DFT results

[HSE06] anatase titanium dioxide in I4_1/amd, Cr at the Ti position, charge state -1, S = 3/2, approximately D2d symmetry: integrated spin density summed over all Cr sites = 2.80 electrons, integrated spin density summed over all O sites = 0.12 electrons, integrated spin density summed over all Ti sites = 0.08 electrons